Calculated properties

Q: What does r²SCAN give for Rh5GeB2 in Immm (remark: metallic, and in good metals electrons carry most of the heat)?
A: The Pugh's ratio B/G is 3.23, the longitudinal elastic wave velocity (v_l) is 5.68 km/s, the transverse wave speed c_T is 2.66 km/s, the Debye velocity is 2.99 km/s, the Debye temperature (Θ_D) is 385 K and the minimum lattice thermal conductivity is 1.1 W/(m·K).

Q: What does r²SCAN give for LaZnGa2Al in I-4m2 (remark: metallic, and in good metals electrons carry most of the heat)?
A: The Pugh's ratio B/G is 1.72, the longitudinal elastic wave velocity (v_l) is 4.76 km/s, the transverse wave speed c_T is 2.72 km/s, the Debye velocity is 3.02 km/s, the Debye temperature (Θ_D) is 333 K and the minimum lattice thermal conductivity is 0.77 W/(m·K).

Q: What does r2SCAN+rVV10 give for BaCa3Te4 in P6_3/mmc?
A: The Pugh's ratio B/G is 1.63, the longitudinal elastic wave velocity (v_l) is 3.90 km/s, the transverse wave speed c_T is 2.26 km/s, the Debye velocity is 2.51 km/s, the Debye temperature (Θ_D) is 230 K and the minimum lattice thermal conductivity is 0.44 W/(m·K).

Q: What does r²SCAN give for Sr2Ga2Al in C2/m (remark: metallic, and in good metals electrons carry most of the heat)?
A: The Pugh's ratio B/G is 1.43, the longitudinal elastic wave velocity (v_l) is 4.33 km/s, the transverse wave speed c_T is 2.61 km/s, the Debye velocity is 2.88 km/s, the Debye temperature (Θ_D) is 281 K and the minimum lattice thermal conductivity is 0.57 W/(m·K).

Q: What does r²SCAN give for TiSnSb in Fddd (remark: metallic, and in good metals electrons carry most of the heat)?
A: The Pugh's ratio B/G is 1.70, the longitudinal elastic wave velocity (v_l) is 4.70 km/s, the transverse wave speed c_T is 2.70 km/s, the Debye velocity is 3.00 km/s, the Debye temperature (Θ_D) is 320 K and the minimum lattice thermal conductivity is 0.72 W/(m·K).

Task: estimate the r²SCAN result for AgCu3V4O12 in Im-3.
Answer: Pugh's ratio B/G 2.11, longitudinal elastic wave velocity (v_l) 8.08 km/s, transverse wave speed c_T 4.36 km/s, Debye velocity 4.86 km/s, Debye temperature (Θ_D) 683 K and minimum lattice thermal conductivity 2.1 W/(m·K)

Task: estimate the r²SCAN result for Mg3Rh2Cu in Cmmm (remark: metallic, and in good metals electrons carry most of the heat).
Answer: Pugh's ratio B/G 1.84, longitudinal elastic wave velocity (v_l) 5.46 km/s, transverse wave speed c_T 3.06 km/s, Debye velocity 3.41 km/s, Debye temperature (Θ_D) 414 K and minimum lattice thermal conductivity 1.1 W/(m·K)

Task: estimate the r2SCAN+rVV10 result for WMoTeSeS2 in P3m1 (remark: metallic, and in good metals electrons carry most of the heat).
Answer: Pugh's ratio B/G 1.46, longitudinal elastic wave velocity (v_l) 3.70 km/s, transverse wave speed c_T 2.21 km/s, Debye velocity 2.45 km/s, Debye temperature (Θ_D) 267 K and minimum lattice thermal conductivity 0.61 W/(m·K)

Q: What does r²SCAN give for NaGdGeO4 in Pnma?
A: The Pugh's ratio B/G is 2.09, the longitudinal elastic wave velocity (v_l) is 5.33 km/s, the transverse wave speed c_T is 2.88 km/s, the Debye velocity is 3.21 km/s, the Debye temperature (Θ_D) is 395 K and the minimum lattice thermal conductivity is 1.1 W/(m·K).

Task: estimate the r²SCAN result for ScAsO3 in C2/c.
Answer: Pugh's ratio B/G 1.79, longitudinal elastic wave velocity (v_l) 5.96 km/s, transverse wave speed c_T 3.37 km/s, Debye velocity 3.75 km/s, Debye temperature (Θ_D) 467 K and minimum lattice thermal conductivity 1.2 W/(m·K)

Task: estimate the r²SCAN result for SrZn2As2 in P-3m1.
Answer: Pugh's ratio B/G 1.61, longitudinal elastic wave velocity (v_l) 4.54 km/s, transverse wave speed c_T 2.64 km/s, Debye velocity 2.93 km/s, Debye temperature (Θ_D) 310 K and minimum lattice thermal conductivity 0.69 W/(m·K)

Task: estimate the r²SCAN result for Na2PtF6 in P321.
Answer: Pugh's ratio B/G 2.83, longitudinal elastic wave velocity (v_l) 3.30 km/s, transverse wave speed c_T 1.62 km/s, Debye velocity 1.82 km/s, Debye temperature (Θ_D) 224 K and minimum lattice thermal conductivity 0.62 W/(m·K)